Within optB88-vdW//r2SCAN+rVV10, the reaction Ru(tmm)(CO)3 → C7H5O3Ru* + H* (by C-H scission; Ru(tmm)(CO)3 = tricarbonyl(trimethylenemethane)ruthenium) at a full inhibitor layer of methanethiol (bound by MeSH → CH3S* + ½ H2; 6.3 per nm²) on bare ruthenium(0001) (surface cell area 1.57 nm²) (remark: not checked against measurements; the inhibitors move aside, over an unknown barrier) is found to have a reaction energy (from the separated reactants to the adsorbed products) of 1.10 eV.